Calculated properties

When AlGa2Ni3 (space group No. 19) is calculated with r2SCAN meta-GGA, the net moment is 0.0 μB/atom.
When a (11-23)-oriented PtBaO3 surface (space group No. 194) is calculated with r2SCAN meta-GGA (remark: perhaps lowered by a distortion), the surface energy is 1.0 J/m2.
When Sn12Cu4Ni8Zr7Sc5 (space group No. 8) is calculated with r2SCAN meta-GGA, the net moment is 0.0 μB/atom.
We ran HSE06 hybrid DFT on Y3Sb5O12 (space group I213) and found that its calculated least direct gap is 3.26 eV.
We ran HSE06 hybrid DFT on Lu2SrSe4 (space group No. 62) and found that its calculated least direct gap is 2.24 eV and its calculated band gap with spin-orbit coupling is 2.14 eV.
We ran HSE06+D3 on GeSi11C12 (space group R3m) and found that its calculated band gap with spin-orbit coupling is 3.22 eV, its density is 3.57 g/cm³ and its energy above competing phases is 30 meV/atom.
When an oxygen vacancy defect in ZrLi2O3 (space group No. 12) is calculated with the study of a defect (r2SCAN, against HSE06's band edges), the mid-gap formation energy of an O vacancy at the oxygen-poor limit is -0.97 eV.
We ran r2SCAN meta-GGA on a neutral oxygen vacancy defect in Ta8Ir8Sr15KO48 (space group No. 146) (μ_O at the O-rich limit) and found that its defect formation energy is 3.6 eV.
We ran DFT (PBEsol) on YLaGe2 (space group No. 31) and found that its net moment is 0.0 μB/atom.
We ran r2SCAN meta-GGA on NbAgO3 (space group No. 161) and found that its shear modulus is 35 GPa and its Young's modulus is 97 GPa.
When CuGd15Si8O40 (space group No. 1) is calculated with r2SCAN meta-GGA (remark: the magnetic order is undecided), the largest atomic moment is 6.88 μB, the magnetisation is 0.27 T and the lead of parallel spins over the best other order is -5 meV per magnetic atom.
We ran the study of adsorption in HSE06 (starting from r2SCAN's structures) on a (10-14)-oriented Ti5ScC4N2 surface (space group No. 164) and found that its adsorption energy of H by HSE06 is -0.53 eV, its adsorption energy of Cl by HSE06 is -1.41 eV and its adsorption energy of H less that of Cl by HSE06 is 0.88 eV.
We ran HSE06 hybrid DFT on tetragonal BaO2 (space group No. 139) and found that its calculated band gap is 3.8 eV.
When MoCrO4 (space group No. 109) is calculated with r2SCAN+U, the energy of formation is -2.2 eV/atom.
When the (131) surface of Ti5MnC6 (space group C2/m) (slab: large) is calculated with r2SCAN meta-GGA, the adsorption energy of H by r2SCAN is -0.50 eV, the adsorption energy of S by r2SCAN is -1.23 eV and the adsorption energy of H less that of S by r2SCAN is 0.73 eV.
When InCd3SbTe3 (space group No. 160) is calculated with r2SCAN+rVV10, the volume is 35 Å³/atom.